First-principles data

DFT-r2SCAN gives rhombohedral CuIr3Ce2 in R-3m a Fermi-level density of states of 1.08 per eV per atom.